Simulation summary

CO adsorbed on Si-terminated NbSi2(10-12) precovered with 11.7 O per nm², 1.53 nm² cell
functional: RPBE//rev-vdW-DF2
remark: the same calculation in rev-vdW-DF2 missed its lab check on clean surfaces; the surface itself rearranges; the layer rearranges into a higher form than its reference, and a lower one may exist; the layer has a lower arrangement that the search missed; may include a further rebuilding of the surface
chemisorption or physisorption energy (negative if bound): -0.93 eV
change in E_ads with respect to the pristine surface (positive = less strongly bound): 0.09 eV

amorphous InGaZnO4 quenched at 3 K/ps, O atom (bonded to 2 Ga and 1 Zn; 3.64 Å from the defect) at an O vacancy holding one H (charge +1; as H on metal; the missing O was bonded to 1 In, 1 Ga and 1 Zn; nearest metals Zn at 1.8 Å, In at 2.0 Å, Ga at 2.5 Å, Ga at 3.3 Å and In at 3.7 Å)
functional: HSE06 on r²SCAN geometries
remark: such values missed their lab check; a learned potential made the glass
¹⁷O NMR quadrupolar coupling parameter C_Q: 5.28 MHz

Si(110) slab with H atoms on the remaining surface sites, band of the symmetric Sn-H stretch of SnH3 bonded to Si (one mode per cell) at the reacting site after the step SnH4(g) → SnH3* + H* (at two bonded surface atoms (bare Si and bare Si)), 1.3 nm² cell
functional: rev-vdW-DF2
remark: not checked against measurements; the product may have lower forms
integrated IR absorption intensity per cell, polarised along the surface normal: 60 km/mol

heterostructure of Al2O3 on 4H-SiC with (0001) substrate orientation, Si atom (bonded to 4 C at 1.86 to 1.91 Å; 3.6 Å from the defect's centre; 3.3 Å into the 4H-SiC from the interface at the Si face (0001) of 4H-SiC) at interstitial H (charge -1; 5.2 Å into the 4H-SiC from the interface at the Si face (0001) of 4H-SiC) in a stack
functional: r²SCAN ΔSCF on HSE06 geometries
remark: atoms' shifts narrowly missed their lab check; one small model of the interface; the frozen core made Si's shifts 12% too large in test molecules
Si 2p core-level shift relative to the mean binding energy inside defect-free 4H-SiC: -0.38 eV

a 5-atom Fe cluster on Ir(111), lowest form found, unreacted with the surface
functional: RPBE
remark: the same calculation in r2SCAN+rVV10 missed its lab check
binding energy per atom relative to isolated adatoms (positive = bound): 0.15 eV
E_detach (one atom to an isolated adatom): 0.29 eV
E_f/atom, referenced to the bulk metal: 0.34 eV
E_b = (E_slab + n E_atom − E_cluster/slab)/n: 3.93 eV
ΔE of fission into supported clusters of size 3 and 2: 0.53 eV

clean (0001) surface of cobalt, C atom (bonded to 2 H and 2 C; one of 2 alike) of intact adsorbed BuOH, coverage 1.19 per nm²
functional: r²SCAN ΔSCF on r²SCAN+rVV10 geometries
remark: not checked against measurements; the hole is probably overscreened in this small cell
core-level C 1s binding-energy shift (relative to C bonded to 2 H and 2 C in gaseous BuOH, a mean over 2 such atoms, after adding the adsorbate-free surface's work function): -0.47 eV
final-state (screening) part of the C 1s shift (relative to C bonded to 2 H and 2 C in gaseous BuOH, a mean over 2 such atoms, after adding the adsorbate-free surface's work function): -1.93 eV

loss of one Cl atom from adsorbed RuCl4 to the Ru(0001) surface, leaving RuCl3* and Cl*, at a C2H5 precoverage of 4.9 per nm², 1.02 nm² cell
functional: rev-vdW-DF2
remark: the layer has a lower arrangement that the search missed; the barrier may be too high, as the path starts above the reactants' lowest state; the layer rearranges into a higher form than its reference, and a lower one may exist; the search may have missed a lower arrangement of the layer
d(Ru–Cl) at the transition state for the bond being cleaved: 2.83 angstrom
imaginary frequency of the transition state (magnitude, rigid slab): 89 cm-1
net atomic Bader charges summed over the adsorbate in the transition state: -1.28 e
ZPE correction to the forward barrier: -0.01 eV

monolayer AlSe (GaSe type) on monolayer SnS2, parallel-stacked, AbC AbbA, sites lettered from the bottom, anions in capitals, strained to a common lattice
functional: rev-vdW-DF2
remark: not checked against measurements
VBM energy with the top-side vacuum level set to zero: -5.995 eV
energy of the conduction band bottom with the top-side vacuum level set to zero: -5.352 eV

surface-hydroxylated bixbyite-structured In2O3(111) bearing 3.4 bridge-bonded OH per nm², O atom (in C5HF6O2; bonded to C, and to In of the surface; accepting an H bond from O; one of 2 alike) of reacted hexafluoroacetylacetone (enol) (split into C5HF6O2 (on In) and H (on O)), coverage 0.56 per nm²
functional: r²SCAN+rVV10
remark: other products may be lower
d(O–C): 1.25 angstrom
length of the O-In bond to the substrate: 2.32 angstrom
accepted H-bond length (H···acceptor, O donor): 2.09 angstrom
Δz above the uppermost heavy atom of the adsorbate-free surface: 0.8 angstrom

SiH4* → SiH3* + H* on Mo(321) precovered with 10.8 F/nm², 1.11 nm² cell
functional: optB88-vdW//rev-vdW-DF2
remark: the same calculation in rev-vdW-DF2 missed its lab check on clean surfaces' barriers; the layer rearranges into a higher form than its reference, and a lower one may exist; the saddle has no imaginary mode on a rigid slab
activation energy of the reverse reaction from the separately adsorbed products: 0.45 eV

gaseous RhCp(CO)(NMe3), name: carbonyl(cyclopentadienyl)(trimethylamine)rhodium
functional: G0W0@ωB97X-D3(BJ)//ωB97X-D3(BJ)
remark: not checked against measurements
binding energy of occupied level 25 counted down from the HOMO, degenerate levels counted once: 23.5 eV
binding energy of occupied level 26 counted down from the HOMO, degenerate levels counted once: 26.5 eV
binding energy of occupied level 27 counted down from the HOMO, degenerate levels counted once: 29.4 eV
binding energy of occupied level 28 counted down from the HOMO, degenerate levels counted once: 33.0 eV

Zn at the Σ27 (115)[1-10] symmetric tilt grain boundary in fcc Cu, substituting on the most compressed Cu site, one solute atom per 1.00 nm²
functional: r2SCAN
remark: this method missed its lab check
ΔE_seg (bulk Cu substitutional reference, negative = exothermic segregation): 0.06 eV

the reaction Zr(MeCp)2(CH3)* → Zr(MeCp)(CH3)* + (MeCp)* on Al-terminated D023-ZrAl3(110)
functional: harmonic transition-state theory on RPBE//rev-vdW-DF2
remark: the barrier may be far too high, as the path may not begin at the reactant's lowest pose; an earlier saddle may be higher
log₁₀ of the forward rate constant k_f (s⁻¹) at 200 °C: 2.9
log₁₀ of the forward rate constant k_f (s⁻¹) at 300 °C: 4.8
log₁₀ of the forward rate constant k_f (s⁻¹) at 400 °C: 6.2
log₁₀(k_−1/s⁻¹), reverse step, per site with θ = 1 for each reacting adsorbate, T = 300 °C: -0.5

surface step SiH3CH3* → CH3* + SiH3* on Si-terminated C54-TiSi2(111) with a preadsorbed CH3CH(CH3)O coverage of 4.4 nm⁻², 1.36 nm² cell
functional: rev-vdW-DF2
remark: this method missed its lab check on clean surfaces' barriers; the surface itself rearranges; the layer rearranges into a higher form than its reference, and a lower one may exist; an adsorbed state may be short-lived; the layer has a lower arrangement that the search missed; counts from the reactant's rearranged layer; the top may be too high, as its layer is in a higher form than the reactant's; the search may have missed a lower arrangement of the layer
activation energy of the reverse reaction from the separately adsorbed products: 1.06 eV

indium- and gadolinium-codoped wurtzite AlN, with 8.33% and 8.33% of cation sites occupied, respectively, stress-free, one quasi-random Al40In4Gd4N48 cell, lowest unconstrained path found for polarization reversal in 48 formula units
functional: HSE06 on r²SCAN+rVV10 geometries
remark: 4f levels left out
computed band gap (at the transition state): 3.95 eV

adsorbate-free GaAs(110), reaction SbH3(g) → SbH2* + H* (dissociative adsorption; SbH2 goes to the Ga atom and H to the As atom) at two bonded surface atoms (bare Ga and bare As), 1.35 nm² cell
functional: HSE06-D3(BJ)//r²SCAN+rVV10
remark: r2SCAN+rVV10 missed its lab check on barriers
forward reaction barrier from the adsorbed state: 1.04 eV
saddle-point energy relative to the separated reactants: 0.15 eV
backward reaction barrier: 0.76 eV

clean cubic TaN(100) in a distorted geometry, N atom (bonded to 2 C and Si, and to Ta of the surface; one of 2 alike) of intact adsorbed SiH2(NEt2)2, coverage 0.65 per nm²
functional: r²SCAN+rVV10
remark: the thin slab distorts; the surface is metastable, as it has a lower form
d_min(N–C): 1.49 angstrom
length of the longest nitrogen–carbon bond: 1.50 angstrom
d(N–Si): 1.84 angstrom
length of the N-Ta bond to the substrate: 2.49 angstrom
Δz above the uppermost heavy atom of the adsorbate-free surface: 1.8 angstrom

h-boron nitride in #194, C substituting for N complexed with a B-on-N antisite defect, at the measured lattice, charge 0, spin 1/2, about C1 symmetry, nucleus: B with 1 N at 1.38 Å, 1 C at 1.50 Å and 1 B at 1.59 Å, 1.59 Å from the atom with the most spin
functional: HSE06
remark: in a test radical the isotropic part was over 25% off the all-electron value
a_iso(¹¹B): 18.2 MHz
A_dip(¹¹B) (A∥ = A_iso + 2A_dip): 10.7 MHz

β-Si3N4(0001) surface with 6.0 OH/nm² and 6.0 NH/nm², ordered monolayer of the aminosilane C15H33NSi (O-H* + R-SiMe2(NMe2) → O-SiMe2R* + HNMe2, R = undec-10-enyl), 2 molecules per nm², 1 per cell
functional: optB88-vdW on rev-vdW-DF2 geometries
remark: not checked against measurements; the uncoated surface has a lower, rebuilt form
reaction energy per molecule relative to the uncoated surface and gas-phase molecules (negative = favorable): -1.96 eV

Ti_i in amorphous HfAl2O5, Fermi level at mid-gap
functional: r2SCAN
remark: not checked against measurements; a learned potential made the glass
equilibrium charge state: 4 e

a shorted capacitor of tetragonal (P4mm) PbTiO3 (001) between Ni-ended NiAl(001) electrodes, 16 cation planes thick, ending in TiO2 below and PbO above, CsCl-type NiAl strained to fit the film, abrupt single-domain model, at the bottom electrode
functional: PBEsol on r²SCAN+rVV10 geometries
remark: the same calculation in r2SCAN+rVV10 missed its lab check; carriers spilled into the film in r2SCAN+rVV10, so barriers and fields reflect a pinned band edge, not the interface; includes any change in the interface's bonding
Δφ_Bn on switching P from pointing toward the electrode to pointing away from it: 1.28 eV

gaseous PGMEA, name: 1-methoxy-2-propyl acetate
functional: binary-encounter-Bethe (BEB) theory on G0W0 levels//ωB97X-D3(BJ)
remark: this method missed its lab check
peak electron-impact TICS: 20.7 Å²

amorphous In-Ga-Zn oxide (In:Ga:Zn = 1:4:1), Ga atom (bonded to 5 O at 1.86 to 2.06 Å), defect-free, quenched sample 6
functional: LAK on r²SCAN geometries
remark: such values missed their lab check; a learned potential made the glass
⁷¹Ga quadrupolar coupling constant C_Q: -15.5 MHz

single H substituting for one O in amorphous In–W oxide of composition In:W = 5:1
functional: r2SCAN
remark: a learned potential made the glass; not checked against measurements; in r2SCAN it would probably ionise first at some sites
σ(E_m,min) over sites, metal-bound H → OH, q = +1: 0.25 eV
std. dev. of the lowest single-hop energy barrier over sites, H migration among metal sites, charge state +1: 0.68 eV

CCHCH2CHCCHC/Pt(111)
functional: rev-vdW-DF2
closest C(ads)–Pt(surf) contact: 1.96 angstrom
maximum C-C bond length within the adsorbate: 1.52 angstrom

In at the coincidence boundary between Cu (001) and TiN (001), one solute atom per 0.83 nm², matched at 13:9 surface cells, rotated by 33.7°, TiN strained by 1.5% and 1.5%
functional: RPBE
remark: not checked against measurements; an idealized interface, with no sites tried inside the TiN
ΔE_seg for the most stable segregation site, bulk Cu substitutional reference (negative = attractive): -0.76 eV

Al–N bond cleavage in AlCl2(H2O)-NHAl(OH)2(H2O) (a cluster model of AlN) by HF together with H3O⁺ in aqueous solution, 3 further explicit waters, etchant at 1 mol/L, its parts already together, a path on which the metal first binds the new group
functional: r²SCAN-D4/SMD//B3LYP-D4
remark: this method missed its lab check; the change with temperature is unreliable; the metal has fewer neighbors than in many solids, so may react far more easily than its film; the metal may hold too few waters; ωB97M-V's barriers on metals are below measured ones; forms with a further bridge, which can be much lower, were left out
log10 k (Eyring, per bond, k in s⁻¹, 80 °C, 1 M preassociated etchant): 4.5

GaF3(01-12) with one added GaF3 unit, ligand transfer F* + AlCl(CH3)2 → CH3* + AlFCl(CH3), which hands CH3 to the added Ga atom (originally bonded to 6 F), 2.01 nm² cell
functional: RPBE//r²SCAN+rVV10
remark: not checked against measurements
adsorption energy E_ads prior to reaction, with negative values for exothermic adsorption: -1.07 eV
E_rxn, isolated reactants to isolated products: -1.53 eV
energy of the adsorbed product state with respect to the separated reactants: -1.19 eV
product desorption energy: -0.34 eV

interstitial H near the interface of pseudomorphic In0.5Ga0.5As on InP(001), 3.1 Å into the In0.5Ga0.5As from interface 1, bonded to 1 As at charge +1, bonded to 1 Ga at charge -1
functional: HSE06
remark: one site in one model; one charge is only metastable; this method missed its lab check
Fermi level position above the InP VBM where the stable charge state changes between +1 and -1: 1.21 eV
trap depth below the InP conduction band edge, +1/-1 transition: 0.11 eV

near-interface Ge dangling-bond defect backed by one Ge and two Si at SiO2 on relaxed Si0.5Ge0.5(001), 0.5 Å into the Si0.5Ge0.5 from interface 2, total charge 0, reaction: Ge-H + HCl → Ge-Cl + H2
functional: r²SCAN + harmonic transition-state theory
remark: one path at one site in one model; only H's modes are counted; no tunnelling; not checked against measurements
reverse H/D kinetic isotope effect at 125 °C: 2.2
reverse H/D kinetic isotope effect at 400 °C: 2.0

Al,Y-codoped polar orthorhombic (Pca2_1) HfO2 with Al on 3.12% and Y on 3.12% of the cation sites and compensating vacancies on 1.56% of the O sites, stress-free, one quasi-random Hf30AlYO63 cell
functional: HSE06 on r²SCAN+rVV10 geometries
remark: not checked against measurements
computed band gap (counting any defect levels): 5.41 eV

gas-phase proton-transfer reaction WCl4I + HI → WCl3I2 + HCl
functional: PW6B95-D3(BJ)//ωB97X-D3(BJ)
remark: the same calculation in ωB97M-V missed its lab check on activation energies; strong spin-orbit coupling is left out
activation enthalpy at 298 K relative to the separated reactants on the doublet surface: 9.8 kJ/mol